[PBEsol] monoclinic Li2GaAlO4(010) surface in C2/m, monoclinic, 7.1 Å film: electron affinity χ = 3.1 eV
[LDA] monoclinic ZrO2 in P21/c, (001) surface, 7.8 Å film: electron affinity χ = 3.7 eV [expt.: ZrO2 (phase not stated): electron affinity = 2.5 eV]
[optB86b-vdW] NiPSe3, nanosheet (remark: not the ground state): net spin moment = 0.3 Bohr magnetons per atom
[PBEsol] orthorhombic Fe2CoNi in Pmma, orthorhombic: V/N = 11 Å³/atom
[r2SCAN] orthorhombic Si6C5Ge in Pmm2, orthorhombic, neutral interstitial Ge (Ge_i), 48-atom cell: density of states within about 0.4 eV of the Fermi energy = 0.084 states/eV per atom
[PBEsol] rhombohedral PbCdTe2 in R-3m, rhombohedral, substitutional Al on the Pb site (Al_Pb), 14.3% Al: unit-cell edge length a = 4.365 Å, lattice parameter c = 21.23 Å, average of the 6 shortest interatomic distances from the doping site = 2.896 Å, ΔV/V (per-atom volumes) = -2.172 %
[LDA] α-PbO in P4/nmm: calculated electronic band gap = 1.3 eV [expt.: band gap = 1.96 eV (α, direct)]
[r2SCAN] tetragonal SnGeO4 in P-42_1m, tetragonal: calculated widest band gap in the vicinity of the Fermi level = 1.778 eV, calculated gap between the highest occupied and lowest unoccupied levels = 1.778 eV
[SevenNet-0 (machine-learned potential)] nickeline (NiAs) in P6_3/mmc, hexagonal, (11-20) surface plane, 7.3 Å film: surface energy σ = 0.7 J/m2
[SevenNet-l3i5+D3(BJ) (machine-learned potential)] monoclinic In3GaSe3S in Cm, monoclinic: arithmetic mean of the Voigt and Reuss shear moduli = 11.88 GPa, E_VRH = 31.51 GPa, Hill-averaged Poisson ratio = 0.326
[LDA] monoclinic CoFe in C2/m, monoclinic: density of states within about 0.4 eV of the Fermi energy = 0.792 states/eV per atom, spin polarization around the Fermi energy = -60.80 %, maximum site-projected spin moment = 2.764 Bohr magnetons [expt.: Fe0.5Co0.5 (alloy): ordered moment = 2.9 μB (for Fe, neutron diffraction)]
[PBE] Zr2HfSiO8 in Cmmm: unit-cell edge length a = 6.687 Å, lattice parameter b = 6.689 Å, lattice parameter c = 6.259 Å
[PBE+D3(BJ)] black As, substitutional Si (Si_As), 1 in 24: density of states within about 0.4 eV of the Fermi energy = 0.170 states/eV per atom
[rev-vdW-DF2] hexagonal Au2AgSn(11-20) surface in P-6m2, hexagonal, 8.4 Å film: vacuum work function = 4.3 eV
[PBEsol] In3Al2GaN6 in P31m: calculated density = 5.852 g/cm^3, mean NN distance = 1.960 Å, unit-cell edge length a = 5.754 Å, lattice parameter c = 5.464 Å, mean nearest-neighbour (NN) distance of gallium for a coordination number of 4 = 2.014 Å, mean nearest-neighbour (NN) distance of aluminum for a coordination number of 4 = 1.948 Å
[PBE] trigonal SnSi4C5 in P3m1, trigonal, substitutional N on the C site (N_C) (site 3 of 5), 1 in 15 (remark: doubtful): M_tot per cell = 0.121 Bohr magnetons, maximum site-projected spin moment = 0.005 Bohr magnetons
[r2SCAN] rhombohedral Al6WO12 in R-3, rhombohedral: formation energy = -3.0 eV/atom
[PBEsol] orthorhombic MgFeF4 in Cmmm, orthorhombic: B_0 = 103 GPa
[PET-MAD-S 1.6+D3(BJ) (machine-learned potential)] trigonal WSSe in P-3m1, trigonal, nanosheet, 1 layer: cleavage energy = 0.5 J/m2
[PBE] rhombohedral Pb2SSe in R-3m, rhombohedral, neutral missing S atom (v_S), 28-atom cell: average outward displacement of the defect's nearest neighbors = -0.014 Å, largest displacement magnitude among host-lattice atoms = 0.071 Å
[r2SCAN] tetragonal Bi2Cl5F in I4/mmm, tetragonal: V/N = 36 Å³/atom
[LDA] ZrTiO4 in I-4m2, Bi substituting for Ti, under -1% of biaxial strain in the (001) plane, 1 in 5: M_tot per cell = 0.999 Bohr magnetons, maximum site-projected spin moment = 0.240 Bohr magnetons
[AM05] tetragonal TaSiAs in P4/nmm, tetragonal, substitutional Ga on the Si site (Ga_Si), 1 in 8: density of states within about 0.4 eV of the Fermi energy = 0.239 states/eV per atom
[r2SCAN] rhombohedral HfZrCN in R3m, rhombohedral, neutral missing C atom (v_C), 28-atom cell: average outward displacement of the defect's nearest neighbors = 0.091 Å, largest displacement magnitude among host-lattice atoms = 0.102 Å